Computed values

Calculations on BaY3Pd (space group Pm-3m, cubic) with LDA (remark: doubtful) yield a D(E) averaged from about 0.2 eV below to about 0.2 eV above EF of 1.453 states/eV per atom.
With HSE06, we obtain for CaGa3Al (space group I4mm) a D(E) averaged from about 0.2 eV below to about 0.2 eV above EF of 0.161 states/eV per atom.
Calculations on Mo3RhAl4 (space group Cmmm, orthorhombic) with r2SCAN yield a D(E) averaged from about 0.2 eV below to about 0.2 eV above EF of 0.533 states/eV per atom.
Calculations on Lu3HfPd4 (space group Cm) with HSE06 yield a D(E) averaged from about 0.2 eV below to about 0.2 eV above EF of 0.439 states/eV per atom.
Calculations on A15 V3Sb with LDA yield a D(E) averaged from about 0.2 eV below to about 0.2 eV above EF of 0.661 states/eV per atom.
Calculations on Cu3Au-type Ni3In with r2SCAN yield a D(E) averaged from about 0.2 eV below to about 0.2 eV above EF of 0.699 states/eV per atom, an average vF of 2.956 10⁵ m/s, a degree of spin polarisation around EF of -64.18 % and a maximum local spin moment of 0.348 μ_B.
With AM05, we obtain for YSc3Zn4 (space group P4/mmm, tetragonal) a D(E) averaged from about 0.2 eV below to about 0.2 eV above EF of 1.009 states/eV per atom.
Calculations on TiIrRhAl (space group I-4m2, tetragonal) with HSE06 yield a D(E) averaged from about 0.2 eV below to about 0.2 eV above EF of 0.198 states/eV per atom, an average vF of 8.190 10⁵ m/s, a GH of 131.6 GPa, a Young's modulus E in the Hill approximation of 334.0 GPa, an elastic modulus C11 of 383.9 GPa and an elastic modulus C12 of 173.7 GPa.
Calculations on CuGeP2 (space group I-42d, tetragonal) with LDA yield a D(E) averaged from about 0.2 eV below to about 0.2 eV above EF of 0.493 states/eV per atom.
With WC, we obtain for Hf2SnN (space group R-3m, rhombohedral) (using the Ti2SnN cell parameters) a D(E) averaged from about 0.2 eV below to about 0.2 eV above EF of 0.405 states/eV per atom and an average vF of 6.565 10⁵ m/s.
With vdW-DF-cx, we obtain for Ta2MoIr (space group P4/mmm) a D(E) averaged from about 0.2 eV below to about 0.2 eV above EF of 0.627 states/eV per atom and an average vF of 4.697 10⁵ m/s.
With PBEsol, we obtain for MgPd2Al (space group Fm-3m, cubic) a D(E) averaged from about 0.2 eV below to about 0.2 eV above EF of 0.377 states/eV per atom, a GH of 42.81 GPa, a Young's modulus E in the Hill approximation of 116.5 GPa, an elastic modulus C11 of 162.3 GPa, an elastic modulus C12 of 127.0 GPa and an elastic modulus C44 of 76.34 GPa.